Mg30TiVO32 (P4/mmm) / r2SCAN+U / mean Bader charge (Mg): 1.74 e / mean Bader charge (Ti): 1.51 e / mean Bader charge (V): 1.45 e / mean Bader charge (O): -1.73 e